DFT results

1. wurtzite Al0.75Sc0.25N with Mg on 2.08% of the cation sites and O on 2.08% of the anion sites, stress-free, one quasi-random Al35Sc12MgN47O cell, lowest unconstrained path found for polarization reversal in 48 formula units: r²SCAN+rVV10 volume per cation site (TS) 22.70 Å³, c/a ratio at the saddle point 1.532, calculated Eg (at the transition state) 2.97 eV
2. a single Ti adatom on bare MgO(100), unreacted with the surface: HSE06+D3(BJ)//r²SCAN+rVV10 (remark: the same calculation in r2SCAN+rVV10 missed its lab check) energy required to remove the adatom from the surface to vacuum as a free atom 1.77 eV
3. cubic diamond (carbon), N_C defect, q = -1, no scattering by free electrons or holes: r²SCAN + T-matrix and Boltzmann transport (remark: this method missed its lab check on dopants that give free carriers) critical defect density nc for a 10% loss of lattice thermal conductivity (LTC) at 300 K 3.4e+18 cm^-3, critical defect density nc for a 50% loss of lattice thermal conductivity (LTC) at 300 K 5.3e+19 cm^-3
4. amorphous Hf2Si2O5N2, reaction Hf-N + NH3 → Hf-NH2 + H-N of one molecule with one Hf-N bond, at one 2 Å bond picked as typical, with the attacked Hf bonded to 5 O and 1 N, and the leaving N to 2 Si and 1 Hf at angles of 100° and 139° to the bond: transition-state theory on r²SCAN+rVV10 (remark: not checked against measurements; a learned potential made the glass; other bonds change too; may be several orders of magnitude too high; the search is unsure in glasses with a metal; includes the molecule's move from another atom, where it may react more easily; the attacked bond doesn't fully break; a higher saddle may lie on the way; no tunnelling or back reaction) log10 rate coefficient (s⁻¹, molecule already at the bond, 25 °C) -9.0
5. thermal ALD of Al3Ti on Al-terminated Al3Ti(110) from TiF4, then Al(N(CH3)2)3, then H2, doses: 10 Pa for 2 s then 100 Pa for 10 s then 100 Pa for 10 s, with 5 s purges: a mean-field microkinetic model on RPBE//rev-vdW-DF2 (worse than guessing on published processes) (remark: this model missed its lab check; saturation is unsure, as dense layers rebuild the surface; etching; that may be false, as this functional puts deposition too far uphill; etching may be this functional's error) net growth per cycle of aluminum at a deposition temperature of 300 °C -1.4 atoms/nm², net growth per cycle of titanium at a deposition temperature of 300 °C -0.47 atoms/nm²
6. gaseous IrBr3⁺, quartet, cation of: iridium tribromide: ωB97M-V//ωB97X-D3(BJ) (remark: a ground state's spin is unsure) doublet–quartet electronic energy gap (ED − EQ) 0.03 eV
7. low-density a-InGaZnO4 model with ρ = 5.24 g·cm⁻³, O vacancy holding one H (charge 0; as H on metal; the missing O was bonded to 2 Ga and 2 Zn; nearest metals Ga at 1.7 Å, Zn at 2.5 Å, Ga at 2.9 Å, In at 3.3 Å and Zn at 3.5 Å): LAK on r²SCAN geometries (remark: not checked against measurements; a learned potential made the glass; this form is never the stable one in HSE06) standard deviation of the full EPR spectrum due to In, Ga and H hyperfine splittings 606.7 mT, rms width of the whole ESR spectrum from In, Ga and H hyperfine coupling with the dominant nucleus omitted 7.7 mT, spin PR (fraction of the ~170-atom supercell) 0.027
8. interstitial B at the (211) twin boundary in C11b MoSi2, most stable interstitial site, solute coverage of 1 atom per 0.85 nm²: r²SCAN (remark: not checked against measurements) interstitial segregation energy with respect to bulk MoSi2 (negative if segregation is exothermic) -1.22 eV